Within r²SCAN ΔSCF on r²SCAN+rVV10 geometries, an O atom (bonded to H and C, and to Ti of the surface) of intact adsorbed EtOH on bare C54-TiSi2(001) (coverage 0.64 per nm²) (remark: not checked against measurements; the thin slab distorts; the surface is metastable, as it has a lower form) is found to have a core-level O 1s binding-energy shift (relative to O bonded to H and C in gaseous EtOH, after adding the adsorbate-free surface's work function) of -0.83 eV, an initial-state part of the O 1s shift (relative to O bonded to H and C in gaseous EtOH, after adding the adsorbate-free surface's work function) of 2.15 eV and a final-state (screening) part of the O 1s shift (relative to O bonded to H and C in gaseous EtOH, after adding the adsorbate-free surface's work function) of -2.98 eV.

Sn on Ga's site with added H near the interface of amorphous SiO2 on amorphous InGaZnO4 (model 2) (6.3 Å into the amorphous InGaZnO4 from interface 1) was studied in hybrid DFT (HSE06) (remark: one site in one model; shallow levels aren't counted), where its stable charge across the gap of amorphous InGaZnO4 equals 2 e.

The adsorbed product of the step RuCp2 → Ru(C5H5)* + C5H5* on bare Pt(111) (coverage 0.94 per nm²) was studied in r²SCAN on r²SCAN+rVV10 geometries (remark: the program warned about the relaxation's electronic state; the product may have lower forms), where its work function with the adsorbate equals 4.02 eV.

gaseous CHFBr (name: bromofluoromethyl radical) was studied in ωB97M-V//ωB97X-D3(BJ), where its C 2p share of the extra electron's orbital in the relaxed anion equals 50 %, its C 2s share of the extra electron's orbital in the relaxed anion equals 19 %, its Br 4p share of the extra electron's orbital in the relaxed anion equals 16 %, its F 2p share of the extra electron's orbital in the relaxed anion equals 9 % and its root-mean-square radius of the extra electron's orbital in the relaxed anion equals 1.6 Å.

Within LAK on r²SCAN geometries, an O atom (bonded to 3 In and 1 Ga; 2.61 Å from the defect) at an O vacancy (charge +2; the missing O was bonded to 3 In; nearest metals In at 1.9 Å, In at 2.2 Å, In at 2.6 Å, In at 3.5 Å and In at 3.7 Å) in amorphous oxide with a metal composition of In:Ga:Zn = 10:1:1 (remark: such values missed their lab check; a learned potential made the glass; the structure isn't a minimum in HSE06; includes a lasting rearrangement of the glass) is found to have a quadrupole coupling C_Q of ¹⁷O of 2.53 MHz.

Within transition-state theory on optB88-vdW//r²SCAN+rVV10 (no better than guessing on published processes), the initial uptake of HfCl4 after the inhibitor acetic acid (100 Pa; a layer with a one-molecule gap in each cell wherever it stays) on clean Cu(111) vs. AlN(0001) with 75% of the top-layer Al atoms capped by NH2 and the other 25% by NH3 (precursor partial pressure 10 Pa) (remark: r2SCAN+rVV10 missed its lab check on sticking probabilities; first steps on ideal surfaces, not a film's selectivity; this approach missed its lab check on selectivity; uptake on Cu(111) is rough) is found to have a log10 of the uptake rate on Cu(111) over that on AlN (150 °C) of 0.0 and a log10 of the uptake rate on Cu(111) over that on AlN (250 °C) of 0.3.

Within hybrid DFT (HSE06), O(i) in 4H-CSi (4H polytype, charge -1, spin 1/2, about Cs symmetry, nucleus: C with 4 Si at 1.82 to 1.88 Å, 1.88 Å from the atom with the most spin) (remark: this charge is never the stable one; probably depends on the cell's size; rough, as it's sensitive to the k-mesh) is found to have an isotropic ¹³C hyperfine coupling a of 27.2 MHz and an axial ¹³C hyperfine coupling b (A∥ = a + 2b) of 1.89 MHz.

Within r²SCAN+rVV10, V adatom on a free-standing 1T-HfS2 monolayer containing a single top-layer S vacancy (adsorption from the upper side, relaxed) is found to have a Bader charge of V of 0.68 e, a shortest V-S distance of 2.37 Å and a shortest V-Hf distance of 3.01 Å.

An In atom (bonded to 5 O; 2.67 Å from the defect) at interstitial H (charge +1; as a hydroxyl; nearest metals Zn at 2.4 Å, In at 2.5 Å, In at 2.7 Å, In at 2.7 Å and Zn at 3.6 Å) in amorphous InGaZnO4 with a low mass density of 5.24 g cm⁻³ was studied in DFT (r2SCAN) (remark: such values missed their lab check, which had only other elements; a learned potential made the glass), where its quadrupole coupling C_Q of ¹¹⁵In equals 173 MHz and its field-gradient asymmetry η equals 0.66.

The reaction Hf(NMe2)4 → C8H23HfN4* + H* (by C-H scission; Hf(NMe2)4 = tetrakis(dimethylamido)hafnium) at a full inhibitor layer of 2,2,6,6-tetramethyl-3,5-heptanedione (enol) (bound by Hthd → C11H19O2* + ½ H2; 1.3 per nm²), less one molecule per cell, on W(110) (clean surface) (1.48 nm² supercell) was studied in r²SCAN+rVV10, where its reacting C-H distance at the transition state equals 1.49 Å, its reacting H-W distance at the transition state equals 1.82 Å and its reacting C-W distance at the transition state equals 2.42 Å.

Within hybrid DFT (HSE06), H_i in an amorphous-SiO2 stack bounded by Mo(110) electrodes, with 1.8 more O atoms per nm² (electrode side of interface 1, 3.8 Å from the interface, 8.9×10¹³ /cm²) (remark: one site in one model; includes a wider rearrangement of the stack; only its sign was checked against measurements) is found to have a shift of the electron barrier (positive if the effective work function rises) of -0.03 eV.

Within PBEsol on HSE06 geometries, the (Ga(Si) + C(i)) complex in Si (charge 0, spin 1/2, about C2v symmetry, nucleus: Si with 4 Si at 2.36 to 2.37 Å, 4.95 Å from the atom with the most spin, mean of 4 alike) is found to have a net spin on the atom (in its Voronoi cell) of 0.003 electrons.

Within transition-state theory on r²SCAN+rVV10, the reaction P(SiH3)3(g) + Cl* → P(SiH3)2* + SiH3Cl(g) (exchange with a surface group; the two bonds swap partners) at a surface Ge atom next to Si on Cl-covered Si(001)-2×1 (2.36 nm² surface cell) (remark: not checked against measurements) is found to have a log10 of the rate of crossing the barrier in s⁻¹ (from the gas at 1 Torr, per free site, 400 °C) of -7.4, a log10 of the rate of crossing the barrier in s⁻¹ (from the gas at 1 Torr, per free site, 600 °C) of -6.0, a log10 of the rate of crossing the barrier in s⁻¹ (from the gas at 1 Torr, per free site, 800 °C) of -5.1, a log10 of the rate of crossing the barrier in s⁻¹ (from the gas at 1 Torr, per free site, 1000 °C) of -4.4, a log10 of the rate constant of crossing the barrier in s⁻¹ (from the adsorbed state, 400 °C) of 1.9 and a log10 of the rate constant of crossing the barrier in s⁻¹ (from the adsorbed state, 600 °C) of 3.6.

Within PBE0-D3(BJ)//ωB97X-D3(BJ), the gas-phase dissociative electron attachment e⁻ + Ta(NtBu)Br2 → TaBr2 + NtBu⁻ (remark: not checked against measurements; a ground state's spin is unsure) is found to have a thermochemical threshold energy at 0 K of 5.86 eV.

The reaction In* + 3 F* + 3 SiCl4(g) → In vacancy + InCl3(g) + 3 SiFCl3(g) at a top In atom (originally bonded to 6 F) on InF3 (01-12) (1.17 nm² surface cell) was studied in HSE06-D3(BJ)//r²SCAN+rVV10 (remark: r2SCAN+rVV10 missed its lab check on which materials etch), where its overall reaction energy per atom removed equals 1.46 eV.

Within LC-ωPBE-D3(BJ)/SMD//B3LYP-D4, the reaction of the F⁻ anion with Si(OH)F2–OSiH3 (model compound for SiO2) that cleaves the Si–O linkage in water (associative alternative to the lowest reaction path identified, at 1 M etchant with 3 more explicit waters) (remark: this method missed its lab check; rough, as a constrained structure stands in for a saddle) is found to have a Gibbs energy barrier at 25 °C (largest rise from the reactants or any minimum reached first) of 67.3 kJ/mol.

Within RPBE//rev-vdW-DF2, MoO2(C2H5)I* + H* → MoO2I* + C2H6* on Mo(110) (remark: this method puts whole depositions too far uphill; a bond is so stretched that an adsorbate may be little more than its pieces) is found to have a reaction energy (each species adsorbed separately) of -0.10 eV.

Interstitial H (charge -1; 0.6 Å into the amorphous SiO2 from the interface; nearest its centre are H at 0.0 Å, Si at 1.5 Å and O at 2.3 Å) in a stack of SiO2 on Si(111) was studied in PBEsol on HSE06 geometries (remark: atoms' shifts narrowly missed their lab check; one small model of the interface), where its initial-state Si 2p binding-energy shift caused by the defect (one atom 3.5 Å from the defect's centre, the lower in value of 2 sorts there) equals -0.46 eV, its initial-state Si 2p binding-energy shift caused by the defect (one atom 3.5 Å from the defect's centre, the higher in value of 2 sorts there) equals -0.36 eV, its initial-state O 1s binding-energy shift caused by the defect (one atom 3.6 Å from the defect's centre) equals -0.30 eV and its initial-state Si 2p binding-energy shift caused by the defect (one atom 3.7 Å from the defect's centre) equals -0.32 eV.

a free pair of neutral sulfur and cesium atoms (pair potential normalized to the Coulomb repulsion of the bare nuclei, lowest electronic state obtained) was studied in scalar-relativistic r²SCAN (remark: not checked against measurements), where its screening function (0.25 Å apart) equals 0.180, its screening function (0.3 Å apart) equals 0.144, its screening function (0.35 Å apart) equals 0.113, its screening function (0.4 Å apart) equals 0.0906, its screening function (0.45 Å apart) equals 0.0742 and its screening function (0.5 Å apart) equals 0.0619.

Within r²SCAN+rVV10, lutetium and tantalum co-doped Hf0.5Zr0.5O2, monoclinic P21/c polymorph, 3.12% and 3.12% of cation sites respectively (zero stress, one Hf15Zr15LuTaO64 special quasirandom structure (SQS)) is found to have a mean Born effective charge of Lu of 3.86 e, a mean Born effective charge of Hf of 5.19 e, a mean Born effective charge of Zr of 5.26 e, a mean Born effective charge of Ta of 6.23 e and a mean Born effective charge of O of -2.61 e.

Within ωB97M-V/C-PCM//B3LYP-D4 with no outer waters and a literature proton hydration energy, the aqueous equilibrium [Zn(NH2OH)(H2O)5]²⁺ ⇌ [Zn(NH2OH)(OH)(H2O)4]⁺ + H⁺ (ligand, in any protonation state: hydroxylamine) (remark: the same calculation in ωB97M-V/SMD missed its lab check; a structure keeps a stray imaginary mode) is found to have a pKa at 25 °C of 3.8.

the reaction Zn(C2H5)* + H* → Zn* + C2H6* on Rh(111) was studied in RPBE//rev-vdW-DF2 (remark: this method puts whole depositions too far uphill), where its reaction energy (each species adsorbed separately) equals 0.02 eV.

Within rev-vdW-DF2//r²SCAN+rVV10, the removal of one surface atom as AlF3(g) on bare AlN(10-10) following fluorine adsorption, 13.0 × 10¹⁴ cm⁻² F added (0.93 nm² surface cell) (remark: not checked against measurements; a rebuilt layer, which a real surface needn't reach; an upper bound; not fully relaxed) is found to have a removal energy (at the easiest site found, with any ligands taken from the surface) of 2.71 eV.

Pca2_1 Hf0.5Zr0.5O2:(La,Ti) with 6.25% La and 3.12% Ti on the cation sublattice and 1.56% charge-compensating V_O on the O sublattice (stress-free cell, one SQS of composition Zr15Hf14La2TiO63, uniform +P to -P reversal, polar ↔ spacer layers) was studied in DFT (LDA) (remark: not checked against measurements), where its switching barrier equals 32.5 meV per formula unit, its energy of the reversed state relative to the start, with the dopants left in place equals 4.7 meV per formula unit and its spontaneous polarization (half the charge switched along c) equals 50.1 μC/cm².